DFT results

Sr5CaIr4O18 (space group Pc) was studied in HSE06 hybrid DFT, where its calculated smallest direct band-gap energy E_g,dir equals 2.27 eV. grossite (CA2) was studied in HSE06 hybrid DFT, where its calculated smallest direct band-gap energy E_g,dir equals 5.87 eV.